Simulation summary

DFT-r2SCAN predicts that an O atom (bonded to 3 In at 2.06 to 2.12 Å) in low-density amorphous InGaZnO4 (4.75 g/cm³) (defect-free, melt-quenched sample 3) (remark: such values missed their lab check; a learned potential made the glass) has a ¹⁷O quadrupolar coupling constant C_Q of 4.15 MHz and an electric-field-gradient (EFG) asymmetry η of 0.47.
r2SCAN+rVV10//rev-vdW-DF2 predicts that CoH(PF3)3 adsorbed on the Si-precovered (15.4 nm⁻²), Co/Si-terminated (100) surface of CoSi (surface cell area 1.56 nm²) (remark: the same calculation in rev-vdW-DF2 missed its lab check on clean surfaces; the energy of spin polarization is rev-vdW-DF2's; the layer is metastable; the slab's lower magnetic state isn't used) has an adsorption energy difference from the bare surface (positive if weaker) of 0.66 eV.